{"compound": "β-Si₃N₄(0001) terminated with 6.0 NH₂ and 6.0 NH groups per nm²", "system": "reaction N-SiH3* + N2H4 → N-SiH2(NHNH2)* + H2 (co-reactant's ligand exchange; following N-H* + SiH3(NiPr2) → N-SiH3* + HNiPr2; the grafted Si is bonded to one NH of the surface), 1.50 nm² cell", "method": "HSE06-D3(BJ)//r2SCAN+rVV10 with a ωB97M-V cluster correction", "remark": "not checked against measurements", "adsorption energy prior to reaction (negative values indicate binding) [eV]": -0.42, "reaction energy with reactants and products at infinite separation [eV]": -0.40, "E(adsorbed products before desorption) − E(separated reactants) [eV]": -0.48, "energy cost of releasing the product molecule from the surface into the gas phase [eV]": 0.07}
{"compound": "titanium nitride (TiN)", "space_group": "Fm3̄m, No. 225", "system": "close-packed step with a square microfacet (A-step) on the Ti termination of the (111) surface, unreconstructed, one layer high, from the vicinal (112) surface with terraces 6.9 Å wide, second lowest-energy edge termination in PBEsol at midway chemical potentials, whose least coordinated atom is Ti with 3 neighbours, with 0.33 more N atoms per period than the crystal and its terraces would have, for the N atom with 5 neighbours within 2.53 Å", "method": "PBEsol", "z − z_bulk (z along the outward normal of the vicinal surface) [Å]": 0.07, "mean bond-length relaxation (d − d_bulk)/d_bulk [%]": -1.4}
{"compound": "amorphous In-Ga-Zn oxide (In:Ga:Zn = 1:4:1)", "system": "O atom (bonded to 1 In and 2 Ga; 2.73 Å from the defect) at interstitial H (charge +1; as a hydroxyl; nearest metals Ga at 2.3 Å, In at 2.5 Å, In at 2.5 Å, Ga at 2.6 Å and Ga at 2.8 Å)", "method": "r²SCAN", "remark": "such values missed their lab check; a learned potential made the glass", "nuclear quadrupole coupling constant C_Q of ¹⁷O [MHz]": 6.65, "η_Q": 0.25}
{"compound": "bare (110)-oriented tungsten surface", "system": "surface W atom (bonded to 10 W, and to Cl of the adsorbate; level with the adsorbate-free surface's top heavy atom; one of 6 alike) beside reacted SOCl2 (split into S (on W), O (on W) and 2 × Cl (on W)), coverage 0.88 per nm²", "method": "RPBE ΔSCF on r2SCAN+rVV10 geometries", "remark": "its lab check passed, but had no case like this; other products may be lower", "W 4f7/2 core-level binding energy (CLBE, Fermi-level reference, aligned to one measured peak) [eV]": 31.22, "tungsten 4f7/2 core-electron binding energy shift (ΔCEBE) from the same level in the substrate [eV]": -0.17}
{"compound": "SiO₂(101) (α-cristobalite, single SiOH: 4.9 nm⁻²)", "system": "Sb atom (in C4H12N2Sb; bonded to 2 N, and to O of the surface) of the adsorbed product of the step O-H* + Sb(NMe2)3 → O-Sb(NMe2)2* + HNMe2, coverage 0.61 per nm²", "method": "r2SCAN ΔSCF on r2SCAN+rVV10 geometries", "remark": "not checked against measurements; the product may have lower forms", "initial-state part of the Sb 3d5/2 shift (relative to Sb bonded to 3 N in gaseous Sb(NMe2)3) [eV]": 1.41}
{"compound": "amorphous Ga-Zn oxide (Ga:Zn = 2:1)", "system": "O atom (of a hydroxyl; neighbours Ga at 1.91 Å (which has 5 O), Zn at 1.93 Å (4 O); H at 0.984 Å; 0.98 Å from the defect) at interstitial H (charge +1; as a hydroxyl; nearest metals Ga at 2.4 Å, Ga at 2.5 Å, Zn at 2.5 Å, Ga at 2.6 Å and Ga at 3.4 Å)", "method": "LAK on r2SCAN geometries", "remark": "such values missed their lab check; a learned potential made the glass; includes a lasting rearrangement of the glass", "nuclear quadrupole coupling constant C_Q of ¹⁷O [MHz]": -5.78, "η_Q": 0.67}
{"compound": "ZB AlN containing 4.17% lithium and 8.33% silicon (cation basis)", "system": "stress-free, one quasi-random Al42Si4Li2N48 cell", "method": "r²SCAN", "remark": "not checked against measurements", "relative energy with respect to the wurtzite phase [meV per formula unit]": 75.9}
{"compound": "amorphous In₂O₃ (a-In₂O₃)", "system": "O atom (bonded to 4 In; 3.63 Å from the defect) at an O vacancy (charge 0; the missing O was bonded to 4 In; nearest metals In at 1.9 Å, In at 2.0 Å, In at 2.4 Å, In at 2.5 Å and In at 3.6 Å)", "method": "HSE06 on r2SCAN geometries", "remark": "such values missed their lab check; a learned potential made the glass; it may ionize in a larger cell", "nuclear quadrupole coupling constant C_Q of ¹⁷O [MHz]": 1.46}
{"compound": "vacant O site near the boundary between Al₂O₃ and In₀.₅Ga₀.₅As(110)", "system": "2.5 Å into the amorphous Al2O3 from interface 2, the lower (110) face of In0.5Ga0.5As against Al2O3, at a site bonded to 3 Al", "method": "HSE06", "remark": "one site in one model; one charge is only metastable; not converged with the cell's size; this method missed its lab check; includes rebonding", "trap energy E_T − E_v in In₀.₅Ga₀.₅As band-edge reference, vertical transition +1 → 0 [eV]": 1.31, "lattice relaxation energy following the vertical +1 → 0 transition [eV]": 1.97, "mass-weighted atomic displacement on charge capture or emission, ΔQ (+1/0) [amu^½ Å]": 7.5}
{"compound": "the reaction SiHCl3* → SiCl3* + H* on Co/Si-terminated CoSi(100) precovered with 20.5 Co per nm²", "system": "1.17 nm² cell", "method": "harmonic transition-state theory on rev-vdW-DF2", "remark": "this method missed its lab check on clean surfaces' barriers; the path may rise further; only an estimate, as no saddle converged; may be too fast, as any rise to the separated fragments isn't counted; further bonds break past the saddle", "log10 of the reactive uptake coefficient per gas-surface collision at T = 300 °C": -1.7}
{"compound": "non-crystalline In-Zn oxide of metal composition In:Zn = 1:5", "system": "Zn atom (bonded to 4 O; to 5 O without the defect; 2.08 Å from the defect) at an O vacancy (charge 0; the missing O was bonded to 4 Zn; nearest metals Zn at 1.7 Å, Zn at 1.8 Å, Zn at 1.9 Å, Zn at 2.1 Å and Zn at 3.2 Å)", "method": "r²SCAN", "remark": "such values missed their lab check; a learned potential made the glass; it may ionize in a larger cell", "⁶⁷Zn NQCC (C_Q) [MHz]": -8.7, "η_Q": 0.48}
{"compound": "HfSSe/ZrS₂ heterobilayer (HfSSe on top, ordered S-Hf-Se from the bottom) under interlayer sliding from AbC AbC to AbC BcA stacking", "system": "sites lettered from the bottom, anions in capitals, strained to a common lattice", "method": "rev-vdW-DF2", "remark": "not checked against measurements", "in-plane lattice constant [Å]": 3.667, "change in the electrostatic potential jump, upper minus lower vacuum [mV]": -22.6, "out-of-plane 2D switchable polarisation (magnitude of ΔP_z/2) [pC/m]": 0.100}
{"compound": "the reaction SiBr3I* → SiBr3* + I* on Mo/Si-terminated tetragonal MoSi2(110)", "method": "optB88-vdW//rev-vdW-DF2", "remark": "not checked against measurements", "energy of reaction with all species adsorbed separately [eV]": -0.56}
{"compound": "the aqueous conversion of [Te(H2PO4)(OH)3] (seesaw, singlet, ligand bound by 1 phosphoryl O, protonated at phosphoryl O ×2) to [Te(H2PO4)(OH)3(H2O)2] (octahedral, singlet, ligand bound by 1 phosphoryl O, protonated at phosphoryl O ×2)", "system": "balanced by liquid water; ligand, in any protonation state: phosphate", "method": "r2SCAN-D4/SMD//B3LYP-D4 with no outer waters", "remark": "not checked against measurements", "standard Gibbs energy change at 25 °C [kJ mol⁻¹]": 13.2}
{"compound": "Si₂N₂O (amorphous, surface groups per nm²: 1.7 NH₂, 3.4 OH, 3.4 NH)", "system": "etch step (*NH)2(*O)SiF + HCl(g) → (*NH)2SiClF + *OH (HCl breaking the Si-O back bond), at the Si that starts bonded to F at 1.59, O at 1.64, N at 1.69 and N at 1.71 Å, whose 1.64 Å bond breaks, 1.18 nm² cell", "method": "transition-state theory on RPBE//r2SCAN+rVV10", "remark": "r2SCAN+rVV10 missed its lab check on barriers; a higher saddle may lie on the way; a proton is already shared or passed in the adsorbed state; its edge-sharing tetrahedra may be unusually reactive; one patch of a glass that a learned potential made; one site of one small amorphous model; the surface is metastable, as it has a lower form", "log10 k (k in s⁻¹, reaction from the adsorbed state, 25 °C)": -22.4, "log10 k (k in s⁻¹, reaction from the adsorbed state, 250 °C)": -7.1, "log10 k (k in s⁻¹, reaction from the adsorbed state, 600 °C)": 1.0}
{"compound": "non-crystalline In-Ga oxide of metal composition In:Ga = 1:1", "system": "Ga atom (bonded to 4 O; 3.70 Å from the defect) at an O vacancy holding one H (charge +1; as H on metal; the missing O was bonded to 1 In and 2 Ga; nearest metals Ga at 1.6 Å, In at 2.1 Å, Ga at 2.1 Å, In at 3.5 Å and Ga at 3.7 Å)", "method": "HSE06 on r2SCAN geometries", "remark": "such values missed their lab check; a learned potential made the glass", "⁷¹Ga C_Q [MHz]": 33.0}
{"compound": "a free-standing (101) film of 6 cation layers cut from tetragonal (P42/nmc) Hf0.5Zr0.5O2", "system": "indexed on a 3.6 × 3.6 × 5.2 Å cell, Hf and Zr in alternate planes, bare, doped with 1 Y for Hf and 1 interstitial H per 45 Å² cell, dopants in the second cation layer", "method": "r2SCAN+rVV10", "remark": "not checked against measurements; the doped film is only metastable", "Y solution energy with bixbyite Y₂O₃ and H₂O as sources and monoclinic HfO₂ as sink [eV per Y]": -0.272, "change in E_vac(dopant side) − E_vac(far side) due to doping [eV]": 0.02}
{"compound": "non-crystalline In-Ga oxide of metal composition In:Ga = 1:2", "system": "O atom (bonded to 1 In and 2 Ga; 2.96 Å from the defect) at an O vacancy holding two H (charge +2; as one H on metal and a hydroxyl; the missing O was bonded to 2 In and 1 Ga; nearest metals Ga at 1.9 Å, In at 2.3 Å, In at 2.4 Å, In at 3.4 Å and Ga at 3.5 Å)", "method": "HSE06 on r2SCAN geometries", "remark": "such values missed their lab check; a learned potential made the glass; includes a lasting rearrangement of the glass", "nuclear quadrupole coupling constant C_Q of ¹⁷O [MHz]": 5.88}
{"compound": "Pt adatom on a freestanding 1T-phase HfSe₂ monolayer", "method": "r2SCAN+rVV10", "thermodynamically stable charge state with the Fermi level at mid-gap [e]": 0.00}
{"compound": "single oxygen vacancy near the interface between (100)-oriented orthorhombic Hf₀.₅Zr₀.₅O₂ and the amorphous Al₂O₃ beneath it", "system": "5.9 Å into the orthorhombic Hf0.5Zr0.5O2 from interface 1, at a site bonded to 1 Hf + 2 Zr", "method": "HSE06", "remark": "one site in one model", "total spin magnetisation in charge state -2 [μB]": 0.00, "shortest Zr–Hf separation across the vacancy, charge state -2 [Å]": 3.08}
{"compound": "rutile GeO₂", "space_group": "P4₂/mnm, No. 136", "system": "Pd(Ge) defect", "method": "HSE06", "remark": "less sure for a partly filled d or f shell; the host's gap may be too narrow", "(-1/0) thermodynamic transition level above the valence band edge [eV]": 2.90, "(-1/0) thermodynamic transition level below the conduction band edge [eV]": 0.88}
{"compound": "reaction N2H4* → 2 NH2* on Rh(211) precovered with 1.7 (MeCp) per nm²", "system": "1.78 nm² cell", "method": "harmonic transition-state theory on r2SCAN+rVV10//rev-vdW-DF2", "remark": "the same calculation in rev-vdW-DF2 missed its lab check on clean surfaces' barriers; the layer has a lower arrangement that the search missed; any barrier to entering the layer is left out; the slab's lower magnetic state isn't used", "log10(s_r) at 300 °C, with s_r the reactive sticking coefficient without blocking by the layer": 0.0}
{"compound": "the aqueous cleavage of the Sn-O bond of Sn(OH)3-OSn(OH)3 (a cluster model of SnO2) by acid hydrolysis with H3O⁺", "system": "6 further explicit waters, etchant at 1 mol/L, hydrolysis", "method": "LC-ωPBE-D3(BJ)/SMD//B3LYP-D4", "remark": "this method missed its lab check; the change with temperature is unreliable; the metal has fewer neighbors than in many solids, so may react far more easily than its film; the metal may hold too few waters; ωB97M-V's barriers on metals are below measured ones; forms with a further bridge, which can be much lower, were left out", "common logarithm of the transition-state theory (TST) rate per bond per second in 1 molar etchant at 80 °C": 3.8, "common logarithm of the transition-state theory (TST) rate per bond per second in 1 molar etchant at 160 °C": 5.4}
{"compound": "a-HfO₂ functionalized with OH at 6.7 groups/nm²", "system": "F atom (bonded to S, and to Hf of the surface) of intact adsorbed SF4, coverage 0.84 per nm²", "method": "r2SCAN on r2SCAN+rVV10 geometries", "remark": "one small patch, and a learned potential made the glass", "ground-state q_Bader(F) [e]": -0.66, "QTAIM charge of F in the presence of the core hole, including the hole's charge [e]": 0.01, "number of electrons gained by the adsorbate on core-hole formation from Bader analysis, which overestimates the charge transfer": 0.23}
{"compound": "clean (001) surface of anatase TiO₂ with 7.0 O nm⁻² exchanged for Br at a ratio of 2 Br per O", "system": "reaction O(surface) + 2 HBr(g) → 2 Br(surface) + H2O(g), 1.28 nm² cell", "method": "RPBE//r2SCAN+rVV10", "remark": "not checked against measurements; a rebuilt layer, which a real surface needn't reach; the starting surface has a lower form", "mean ΔE_rxn from zero up to this coverage [eV]": -0.45, "mean differential reaction energy over the coverage step from 5.5 per nm² to this coverage [eV]": 1.04}
{"compound": "amorphous In-Zn oxide (In:Zn = 5:1)", "system": "In atom (bonded to 6 O at 2.12 to 2.30 Å), defect-free, quenched sample 6", "method": "r2SCAN with semicore states", "remark": "such values missed their lab check, which had only other elements; a learned potential made the glass", "¹¹⁵In C_Q [MHz]": 142}
{"compound": "H interstitial (H_i) near the interface, o-Hf₀.₅Zr₀.₅O₂(100) on a-SiO₂", "system": "1.8 Å into the amorphous SiO2 from interface 1, bonded to 1 O at charge +1, bonded to 1 Si at charge -1", "method": "HSE06", "remark": "one site in one model; the H stays a proton, with its electrons on the stack's own atoms; this method missed its lab check", "effective Hubbard correlation energy U of the defect at charge 0 [eV]": -2.71}
{"compound": "bare rutile SnO2(110)", "system": "ordered monolayer of the phosphonic acid C8H19O3P (R-PO(OH)2 → RPO3H* + H*, R = octyl, H* on a surface anion), 2.33 molecules per nm², 1 per cell", "method": "rev-vdW-DF2", "remark": "this kind of calculation missed its lab check; sensitive to the slab's thickness; such changes were mostly too negative; protons moved, so the layer isn't quite the equation's product", "work function change upon coating (vacuum level shift, no band bending) [eV]": -1.26}
{"compound": "interstitial Au in amorphous ZrB₂", "system": "relaxed from the largest voids, mean over sites", "method": "r²SCAN", "remark": "a learned potential made the glass", "Bader partial charge of gold at rest, not at the saddle point [e]": -1.05, "Bader volume of Au at rest [Å³]": 20.2, "μ(Au) at the equilibrium site [μB]": 0, "equilibrium distance between Au and the closest atom [Å]": 2.20}
{"compound": "elementary step SiH₂I₂* → SiH₂I* + I* on NiSi(111) (Ni/Si termination) precovered with 5.2 I nm⁻²", "system": "1.16 nm² cell", "method": "r2SCAN+rVV10//rev-vdW-DF2", "remark": "the same calculation in rev-vdW-DF2 missed its lab check on clean surfaces' barriers; the surface itself rearranges", "apparent activation barrier, referenced to the gas-phase reactant [eV]": 1.25}
{"compound": "Os", "space_group": "P63/mmc", "system": "interstitial C, most stable site, C next to 6 Os", "method": "r²SCAN", "shortest carbon-osmium distance [Å]": 2.03, "C offset from the nearest ideal Os position [Å]": 1.92}
{"compound": "the gas-phase abstraction Ir(cod)Cp + CH3 → Ir(cyclo[CH2CH2CHCHCH2CHCHCH])Cp + CH4", "system": "cod: 1,5-cyclooctadiene", "method": "ωB97X-D3(BJ)", "r(C–H) of the reacting bond in the first reactant [Å]": 1.10, "first-reactant Mayer bond order for the C–H bond that undergoes reaction": 0.93, "first reactant's Hirshfeld charge on iridium [e]": 0.19, "C Hirshfeld charge (reaction site, first reactant) [e]": -0.08}